DFT results

## NbO2 [P2_1/c, no. 14]
PBE results
rigidity modulus: 97.9 GPa
elastic modulus (E): 257 GPa
experiment: NbO2 (tetragonal, I41/a): shear modulus 97.7 GPa (298 K, Hill average from single-crystal constants, ultrasonic pulse)

## Hf2PbC [P63/mmc]
r2SCAN results
volume per atom: 18 Å3/atom